Simulation summary

According to r²SCAN+SOC, P substituting for S (site 2 of 2) in Pt3S2Se2Te2 in P3m1 (1 in 8) has a DOS near EF (about ±0.4 eV) of 0.262 states/eV per atom.
At the HSE06 level, the neutral V_Au defect in Ca-Au-Ag compound CaAu4Ag2 in I4/mmm (28-atom supercell) shows a DOS near EF (about ±0.4 eV) of 0.271 states/eV per atom.
According to PBEsol, Sr3HfAl2O9 in P-3m1 has a DOS near EF (about ±0.4 eV) of 0.583 states/eV per atom, an arithmetic mean of the Voigt and Reuss shear moduli of 89.28 GPa, a polycrystalline Young's modulus (Hill) of 225.9 GPa, an elastic constant C11 of 278.8 GPa, an elastic constant C12 of 101.0 GPa and an elastic constant C13 of 104.0 GPa.
According to r2SCAN, the Au_Ni defect in Ni-Ag-Cu compound NiAgCu2 in P4/mmm (sublattice concentration 1/8) has a DOS near EF (about ±0.4 eV) of 0.582 states/eV per atom.
According to vdW-DF-C09, Sn6Ge5Si in P3m1 has a DOS near EF (about ±0.4 eV) of 0.172 states/eV per atom.
At the PBEsol level, the neutral V_Al defect in yttrium aluminum sulfide (Y4AlS3) in Cmmm (32-atom supercell) shows a DOS near EF (about ±0.4 eV) of 0.433 states/eV per atom.
According to AM05, the Co-Ni-Pt-Cu compound Co2NiPtCu6 in Pm has a DOS near EF (about ±0.4 eV) of 0.779 states/eV per atom, a spin polarization ratio near the Fermi energy of -40.76 % and a highest spin magnetic moment among all atomic sites of 1.607 Bohr magnetons.
According to r2SCAN, Ag in Fm-3m (remark: doubtful) has a DOS near EF (about ±0.4 eV) of 0.314 states/eV per atom.
According to PBEsol, the neutral Ti_Te defect in titanium telluride (Ti3Te) in Pm-3n (32-atom supercell) has a DOS near EF (about ±0.4 eV) of 1.402 states/eV per atom.
According to r²SCAN+rVV10, the Ga_Pt defect (site 2 of 2) in Fe-Pt-Pd-Ni compound Fe6Pt2PdNi in P4mm (dopant: Ga, 12.5%) has a DOS near EF (about ±0.4 eV) of 0.661 states/eV per atom, a spin polarization ratio near the Fermi energy of -57.75 %, a total magnetic moment per cell of 78.37 Bohr magnetons and a highest spin magnetic moment among all atomic sites of 3.197 Bohr magnetons.
According to LDA, the neutral V_Al defect (next to 9 Al and 3 Ni) in Ni-Cu-Al compound NiCuAl2 in Cm (36-atom supercell) has a DOS near EF (about ±0.4 eV) of 0.551 states/eV per atom.
According to mBEEF, the neutral B_i defect in Ti-Ir compound Ti3Ir in Fm-3m (32-atom supercell) has a DOS near EF (about ±0.4 eV) of 1.296 states/eV per atom.
At the r²SCAN-L level, the Ga_Pt defect in Fe-Pt-Ni compound Fe3PtNi4 in I4/mmm (sublattice concentration 1/4) shows a DOS near EF (about ±0.4 eV) of 0.725 states/eV per atom, a spin polarization ratio near the Fermi energy of -57.04 %, a total magnetic moment per cell of 44.85 Bohr magnetons and a highest spin magnetic moment among all atomic sites of 2.853 Bohr magnetons.
According to r2SCAN, the neutral V_Ta defect in Ta-Ir-Cu compound TaIrCu4 in F-43m (24-atom supercell) has a DOS near EF (about ±0.4 eV) of 0.535 states/eV per atom.
At the r2SCAN level, Ta4B7P in P6/mmm (far configuration) shows a DOS near EF (about ±0.4 eV) of 0.323 states/eV per atom.
At the r²SCAN+D3(BJ)-ATM level, the Bi_Ti defect in 1T-titanium ditelluride in P-3m1 (sublattice concentration 1/9) shows a DOS near EF (about ±0.4 eV) of 0.418 states/eV per atom.
According to HSE06, Ga substituting for Si in Hf3Si2 in P4/mbm (1 in 12) has a DOS near EF (about ±0.4 eV) of 0.527 states/eV per atom.
At the PBEsol level, a neutral O vacancy (next to 2 Rh) in Ba4RhO6 in I4/mmm (33-atom cell) shows a DOS near EF (about ±0.4 eV) of 0.385 states/eV per atom.
At the BLYP level, PtAgBi2O6 in R3 (remark: doubtful: the average over energy may be far from the value at the Fermi level itself, and can even change the other way) shows a DOS near EF (about ±0.4 eV) of 0.316 states/eV per atom.
According to PBEsol, the neutral V_Mg defect (8-fold site) in Mg-Y-Ag compound Mg4Y5Ag in P4/mmm (40-atom supercell) has a DOS near EF (about ±0.4 eV) of 1.057 states/eV per atom.
At the HSE06 level, the neutral C_i defect in La-Ag-Zn compound La3Ag5Zn6 in C2/m (28-atom supercell) shows a DOS near EF (about ±0.4 eV) of 0.422 states/eV per atom.
At the HSE06 level, W7Mo in R-3m shows a DOS near EF (about ±0.4 eV) of 0.368 states/eV per atom.
At the r²SCAN+SOC level, the neutral Ag_Mo defect (site 3 of 3) in Mo-Ag compound Mo5Ag in C2/m (36-atom supercell) shows a DOS near EF (about ±0.4 eV) of 0.619 states/eV per atom.
At the GFN1-xTB (tight binding) level, the neutral V_Pt defect (next to 2 S, 3 Se and 1 Te) in Pt5S2Se6Te2 in Cm (30-atom supercell) shows a DOS near EF (about ±0.4 eV) of 0.414 states/eV per atom.
According to r²SCAN+D3(BJ)-ATM, ordered Hf0.6Ti0.4N in I4/mmm has a DOS near EF (about ±0.4 eV) of 0.386 states/eV per atom.
According to PBEsol, the Ni_Zn defect in Ce-Pd-Zn compound CePd2Zn3 in P6/mmm (sublattice concentration 1/18) has a DOS near EF (about ±0.4 eV) of 1.830 states/eV per atom, a spin polarization ratio near the Fermi energy of 42.23 %, a total magnetic moment per cell of 4.828 Bohr magnetons and a highest spin magnetic moment among all atomic sites of 0.623 Bohr magnetons.
According to MS0, tungsten monohydride (WH) in P-3m1 has a DOS near EF (about ±0.4 eV) of 0.359 states/eV per atom.
At the HSE06 level, the Sn_Tl defect in Hf2TlC MAX phase (sublattice concentration 1/8) shows a DOS near EF (about ±0.4 eV) of 0.195 states/eV per atom.
According to HSEsol, lanthanum iron platinum boride (LaFePtB2) in F222 (remark: doubtful: the average over energy may be far from the value at the Fermi level itself, and can even change the other way) has a DOS near EF (about ±0.4 eV) of 0.272 states/eV per atom.
At the r2SCAN level, the Cr_Ta defect in 1T-tantalum(IV) sulfide (sublattice concentration 1/9) shows a DOS near EF (about ±0.4 eV) of 0.411 states/eV per atom, a spin polarization ratio near the Fermi energy of -4.11 %, a total magnetic moment per cell of 2.51 Bohr magnetons and a highest spin magnetic moment among all atomic sites of 2.628 Bohr magnetons.
According to HSE12s, SrPd3P in C2/m has a DOS near EF (about ±0.4 eV) of 0.345 states/eV per atom.
According to optB86b-vdW, the Au_Rh defect in Mg-Rh-Al compound Mg2RhAl3 in R-3m (sublattice concentration 1/4) (remark: doubtful) has a DOS near EF (about ±0.4 eV) of 0.351 states/eV per atom.